When ZrTiMoN3 (P312) is calculated with PET-OMat-S (machine-learned potential), the lowest optical phonon at the zone centre (negative if imaginary) is 129.9 cm⁻¹. When AgSbTe (C2/m) is calculated with PET-OMat-S (machine-learned potential), the lowest optical phonon at the zone centre (negative if imaginary) is 31.17 cm⁻¹. When MgHgSn2P4 (I-4) (-1.6% uniaxial strain along [001]) is calculated with HSE06, the lowest optical phonon at the zone centre (negative if imaginary) is 55.73 cm⁻¹. When L12 NbRu3 is calculated with PBEsol, the lowest optical phonon at the zone centre (negative if imaginary) is 143.2 cm⁻¹. We ran HSE12s on TiCu3 (Pm-3m) (remark: doubtful) and found that its lowest optical phonon at the zone centre (negative if imaginary) is 98.77 cm⁻¹. We ran HSE06 on CsRb2P (Fm-3m) (on the lattice of CsRb2As) and found that its lowest optical phonon at the zone centre (negative if imaginary) is 46.76 cm⁻¹. When SrCdCu4O6 (Pmm2) (+1.2% biaxial strain in the (001) plane) is calculated with MACE-MPA-0 (machine-learned potential), the lowest optical phonon at the zone centre (negative if imaginary) is 48.46 cm⁻¹. We ran PBEsol on SrAl2O4 (Fd-3m) and found that its lowest optical phonon at the zone centre (negative if imaginary) is 154.0 cm⁻¹, its mean electronic relative permittivity is 3.555, its long-wavelength refractive index (mean over directions) is 1.885 and its birefringence (extraordinary less ordinary index) is 0.000. As measured, SrAl2O4 (P21) has a refractive index of 1.649 (at 589 nm, least principal value).